First-principles data

| compound | system | method | remark | initial-state O 1s core-level shift (CLS) from the mean O binding energy in the defect-free film [eV] | initial-state O 1s core-level binding energy shift relative to the same atom in the defect-free structure [eV] |
|---|---|---|---|---|---|
| In-Ga-Zn oxide (amorphous, 1:1:2 metal atomic ratio) | O atom (bonded to 1 In and 2 Ga; 3.28 Å from the defect) at interstitial H (charge -1; as H on metal; nearest metals Ga at 1.6 Å, Zn at 2.1 Å, Zn at 3.0 Å, In at 3.2 Å and Zn at 3.3 Å) | r2SCAN meta-GGA | not checked against measurements; a learned potential made the glass; usually not the lowest form at this charge; includes a lasting rearrangement of the glass; without the cell's charged background, about 0.2 eV higher per unit of positive charge; with the core hole its sign may differ | -0.20 | -0.11 |
| a-InGaZnO4 (low density, 5.24 g/cc) | O atom (bonded to 3 In; to 4 In without the defect; 3.52 Å from the defect) at an O vacancy (charge +2; the missing O was bonded to 3 In and 1 Zn; nearest metals In at 2.4 Å, In at 2.6 Å, Zn at 2.8 Å, In at 3.2 Å and Zn at 3.3 Å) | r2SCAN meta-GGA | not checked against measurements; a learned potential made the glass; includes a lasting rearrangement of the glass; without the cell's charged background, about 0.2 eV higher per unit of positive charge; with the core hole its sign may differ | -0.36 | -0.29 |
| non-crystalline In-Zn oxide of metal composition In:Zn = 2:1 | O atom (bonded to 3 In and 1 Zn; 2.87 Å from the defect) at interstitial H (charge -1; as a hydroxyl; nearest metals In at 2.5 Å, Zn at 2.6 Å, In at 2.7 Å, In at 2.9 Å and In at 2.9 Å) | r2SCAN meta-GGA | not checked against measurements; a learned potential made the glass; it may ionize in a larger cell; metals trap two of the electrons, and in HSE06 such forms are almost never as stable as charge +1; includes a lasting rearrangement of the glass; without the cell's charged background, about 0.2 eV higher per unit of positive charge; with the core hole its sign may differ | -0.03 | 0.01 |
| In-Ga-Zn oxide (amorphous, 1:3:2 metal atomic ratio) | O atom (bonded to 1 In, 1 Ga and 1 Zn; 1.63 Å from the defect) at interstitial H (charge -1; as a hydroxyl; nearest metals Ga at 2.4 Å, Ga at 2.5 Å, Zn at 2.6 Å, Zn at 2.7 Å and In at 2.8 Å) | r2SCAN meta-GGA | not checked against measurements; a learned potential made the glass; metals trap two of the electrons, and in HSE06 such forms are almost never as stable as charge +1; without the cell's charged background, about 0.2 eV higher per unit of positive charge; with the core hole its sign may differ | -0.40 | 0.41 |
| non-crystalline In-Ga oxide of metal composition In:Ga = 1:2 | O atom (bonded to 1 In and 2 Ga; to 2 In and 2 Ga without the defect; 1.80 Å from the defect) at an O vacancy (charge +2; the missing O was bonded to 1 In and 2 Ga; nearest metals Ga at 2.1 Å, In at 2.1 Å, Ga at 2.2 Å, Ga at 2.6 Å and Ga at 3.4 Å) | r2SCAN meta-GGA | not checked against measurements; a learned potential made the glass; includes a lasting rearrangement of the glass; without the cell's charged background, about 0.2 eV higher per unit of positive charge; with the core hole its sign may differ | 0.03 | 0.31 |
| In-Ga-Zn oxide (amorphous, 1:4:1 metal atomic ratio) | O atom (bonded to 1 In and 2 Ga; 3.58 Å from the defect) at interstitial H (charge +1; as a hydroxyl; nearest metals Ga at 2.4 Å, Ga at 2.5 Å, Ga at 2.6 Å, Ga at 2.6 Å and In at 2.7 Å) | r2SCAN meta-GGA | not checked against measurements; a learned potential made the glass; without the cell's charged background, about 0.2 eV higher per unit of positive charge; with the core hole its sign may differ | 0.55 | 0.13 |
| amorphous In-Ga-Zn oxide (In:Ga:Zn = 2:1:1) | O atom (bonded to 2 In and 2 Zn; 3.26 Å from the defect) at interstitial H (charge +1; as a hydroxyl; nearest metals Zn at 2.3 Å, Ga at 2.4 Å, Zn at 2.9 Å, Zn at 3.0 Å and In at 3.0 Å) | r2SCAN meta-GGA | not checked against measurements; a learned potential made the glass; the structure isn't a minimum in HSE06; without the cell's charged background, about 0.2 eV higher per unit of positive charge; with the core hole its sign may differ | 0.16 | 0.08 |
| non-crystalline In-Ga oxide of metal composition In:Ga = 2:1 | O atom (bonded to 2 In and 1 Ga; 3.49 Å from the defect) at an O vacancy holding one H (charge -1; as H on metal; the missing O was bonded to 2 In and 1 Ga; nearest metals In at 1.4 Å, In at 1.9 Å, Ga at 2.2 Å, In at 3.4 Å and In at 3.4 Å) | r2SCAN meta-GGA | not checked against measurements; a learned potential made the glass; metals trap two of the electrons, and in HSE06 such forms are almost never as stable as charge +1; without the cell's charged background, about 0.2 eV higher per unit of positive charge; with the core hole its sign may differ | 0.17 | 0.11 |
| non-crystalline Ga-Zn oxide of metal composition Ga:Zn = 1:1 | O atom (bonded to 1 Ga and 2 Zn; to 2 Ga and 1 Zn without the defect; 3.40 Å from the defect) at an O vacancy (charge +2; the missing O was bonded to 1 Ga and 3 Zn; nearest metals Ga at 2.1 Å, Zn at 2.2 Å, Zn at 2.2 Å, Zn at 2.2 Å and Ga at 3.0 Å) | r2SCAN meta-GGA | not checked against measurements; a learned potential made the glass; includes a lasting rearrangement of the glass; without the cell's charged background, about 0.2 eV higher per unit of positive charge; with the core hole its sign may differ | -0.12 | -0.54 |
| In-Ga-Zn oxide (amorphous, 5:1:6 metal atomic ratio) | O atom (bonded to 2 In and 1 Zn; 2.76 Å from the defect) at an O vacancy holding one H (charge -1; as H on metal; the missing O was bonded to 3 In; nearest metals In at 1.9 Å, In at 2.2 Å, In at 2.4 Å, In at 2.5 Å and Ga at 3.6 Å) | r2SCAN meta-GGA | not checked against measurements; a learned potential made the glass; it may ionize in a larger cell; metals trap two of the electrons, and in HSE06 such forms are almost never as stable as charge +1; includes a lasting rearrangement of the glass; without the cell's charged background, about 0.2 eV higher per unit of positive charge; with the core hole its sign may differ | -0.08 | 0.04 |
| amorphous In-Ga-Zn oxide (In:Ga:Zn = 2:3:1) | O atom (bonded to 2 In and 1 Ga; 2.63 Å from the defect) at an O vacancy holding one H (charge -1; as H on metal; the missing O was bonded to 2 In, 1 Ga and 1 Zn; nearest metals In at 1.5 Å, In at 1.8 Å, In at 2.6 Å, In at 2.8 Å and Ga at 3.4 Å) | r2SCAN meta-GGA | not checked against measurements; a learned potential made the glass; metals trap two of the electrons, and in HSE06 such forms are almost never as stable as charge +1; without the cell's charged background, about 0.2 eV higher per unit of positive charge; with the core hole its sign may differ | 0.08 | 0.31 |
| non-crystalline In-Zn oxide of metal composition In:Zn = 1:1 | O atom (bonded to 2 In and 1 Zn; 3.42 Å from the defect) at an O vacancy (charge 0; the missing O was bonded to 3 In and 1 Zn; nearest metals In at 2.0 Å, In at 2.4 Å, Zn at 2.6 Å, In at 2.8 Å and Zn at 3.4 Å) | r2SCAN meta-GGA | not checked against measurements; a learned potential made the glass; with the core hole its sign may differ | -0.37 | -0.29 |
| amorphous Ga2O3 (a-Ga2O3) | O atom (bonded to 3 Ga; 3.71 Å from the defect) at interstitial H (charge +1; as a hydroxyl; nearest metals Ga at 2.4 Å, Ga at 2.5 Å, Ga at 2.6 Å, Ga at 2.6 Å and Ga at 2.7 Å) | r2SCAN meta-GGA | not checked against measurements; a learned potential made the glass; without the cell's charged background, about 0.2 eV higher per unit of positive charge; with the core hole its sign may differ | 0.20 | 0.13 |
| amorphous In2O3 (a-In2O3) | O atom (neighbours In at 2.10 Å (which has 5 O), In at 2.21 Å (6 O), In at 2.21 Å (6 O); 2.48 Å from the defect) at an O vacancy (charge +2; the missing O was bonded to 3 In; nearest metals In at 2.5 Å, In at 2.7 Å, In at 2.8 Å, In at 2.9 Å and In at 3.6 Å) | r2SCAN meta-GGA | not checked against measurements; a learned potential made the glass; without the cell's charged background, about 0.2 eV higher per unit of positive charge; with the core hole its sign may differ | -0.30 | 0.46 |
| In-Ga-Zn oxide (amorphous, 4:1:1 metal atomic ratio) | O atom (bonded to 3 In and 1 Zn; 3.03 Å from the defect) at an O vacancy (charge +2; the missing O was bonded to 2 In and 2 Zn; nearest metals In at 2.0 Å, Zn at 2.4 Å, In at 2.7 Å, Zn at 2.8 Å and In at 3.4 Å) | r2SCAN meta-GGA | not checked against measurements; a learned potential made the glass; includes a lasting rearrangement of the glass; without the cell's charged background, about 0.2 eV higher per unit of positive charge; with the core hole its sign may differ | 0.28 | 0.15 |
| amorphous In-Ga-Zn oxide (In:Ga:Zn = 3:1:1) | O atom (bonded to 3 In and 1 Zn; 3.19 Å from the defect) at interstitial H (charge +1; as a hydroxyl; nearest metals In at 2.4 Å, In at 2.8 Å, Zn at 2.8 Å, In at 2.8 Å and In at 2.9 Å) | r2SCAN meta-GGA | not checked against measurements; a learned potential made the glass; without the cell's charged background, about 0.2 eV higher per unit of positive charge; with the core hole its sign may differ | 0.21 | 0.08 |
| non-crystalline In-Zn oxide of metal composition In:Zn = 1:3 | O atom (bonded to 2 In and 2 Zn; 3.41 Å from the defect) at an O vacancy holding two H (charge +2; as one H on metal and a hydroxyl; the missing O was bonded to 2 In and 2 Zn; nearest metals Zn at 1.8 Å, Zn at 2.3 Å, In at 2.5 Å, In at 2.6 Å and Zn at 2.8 Å) | r2SCAN meta-GGA | not checked against measurements; a learned potential made the glass; without the cell's charged background, about 0.2 eV higher per unit of positive charge; with the core hole its sign may differ | 0.17 | -0.01 |
| amorphous In-Zn oxide (In:Zn = 1:2) | O atom (bonded to 1 In and 3 Zn; 2.83 Å from the defect) at an O vacancy (charge +2; the missing O was bonded to 2 In and 2 Zn; nearest metals In at 2.2 Å, Zn at 2.3 Å, Zn at 2.4 Å, In at 2.6 Å and Zn at 3.4 Å) | r2SCAN meta-GGA | not checked against measurements; a learned potential made the glass; includes a lasting rearrangement of the glass; without the cell's charged background, about 0.2 eV higher per unit of positive charge; with the core hole its sign may differ | 0.21 | 0.43 |
| In-Ga-Zn oxide (amorphous, 3:1:2 metal atomic ratio) | O atom (bonded to 3 In; 3.33 Å from the defect) at interstitial H (charge +1; as a hydroxyl; nearest metals In at 2.6 Å, In at 2.7 Å, Ga at 2.9 Å, In at 3.0 Å and Ga at 3.1 Å) | r2SCAN meta-GGA | not checked against measurements; a learned potential made the glass; without the cell's charged background, about 0.2 eV higher per unit of positive charge; with the core hole its sign may differ | 0.30 | 0.06 |
| In-Ga-Zn oxide (amorphous, 1:1:4 metal atomic ratio) | O atom (bonded to 2 In and 1 Ga; 3.95 Å from the defect) at interstitial H (charge -1; as a hydroxyl; nearest metals Zn at 2.3 Å, In at 2.6 Å, Ga at 2.7 Å, In at 2.8 Å and Ga at 2.8 Å) | r2SCAN meta-GGA | not checked against measurements; a learned potential made the glass; it may ionize in a larger cell; metals trap two of the electrons, and in HSE06 such forms are almost never as stable as charge +1; without the cell's charged background, about 0.2 eV higher per unit of positive charge; with the core hole its sign may differ | -0.34 | -0.01 |
| non-crystalline Ga-Zn oxide of metal composition Ga:Zn = 1:5 | O atom (bonded to 1 Ga and 3 Zn; 3.53 Å from the defect) at interstitial H (charge -1; as a hydroxyl; nearest metals Zn at 2.2 Å, Ga at 2.3 Å, Zn at 2.5 Å, Zn at 2.6 Å and Zn at 2.7 Å) | r2SCAN meta-GGA | not checked against measurements; a learned potential made the glass; metals trap two of the electrons, and in HSE06 such forms are almost never as stable as charge +1; includes a lasting rearrangement of the glass; without the cell's charged background, about 0.2 eV higher per unit of positive charge; with the core hole its sign may differ | -0.28 | -0.04 |
| non-crystalline In-Zn oxide of metal composition In:Zn = 5:1 | O atom (bonded to 4 In; 3.02 Å from the defect) at an O vacancy (charge +2; the missing O was bonded to 4 In and 1 Zn; nearest metals Zn at 2.2 Å, In at 2.5 Å, In at 2.6 Å, In at 2.7 Å and In at 2.8 Å) | r2SCAN meta-GGA | not checked against measurements; a learned potential made the glass; without the cell's charged background, about 0.2 eV higher per unit of positive charge; with the core hole its sign may differ | 0.62 | 0.29 |
| In-Ga-Zn oxide (amorphous, 3:2:1 metal atomic ratio) | O atom (bonded to 4 In; 2.70 Å from the defect) at interstitial H (charge -1; as H on metal; nearest metals In at 1.9 Å, In at 1.9 Å, Zn at 2.7 Å, In at 3.2 Å and In at 3.3 Å) | r2SCAN meta-GGA | not checked against measurements; a learned potential made the glass; usually not the lowest form at this charge; without the cell's charged background, about 0.2 eV higher per unit of positive charge; with the core hole its sign may differ | -0.60 | -0.28 |
| non-crystalline Ga-Zn oxide of metal composition Ga:Zn = 1:2 | O atom (bonded to 1 Ga and 3 Zn; 3.38 Å from the defect) at interstitial H (charge +1; as a hydroxyl; nearest metals Zn at 2.3 Å, Zn at 2.4 Å, Ga at 2.5 Å, Zn at 2.5 Å and Zn at 2.6 Å) | r2SCAN meta-GGA | not checked against measurements; a learned potential made the glass; without the cell's charged background, about 0.2 eV higher per unit of positive charge; with the core hole its sign may differ | 0.29 | 0.07 |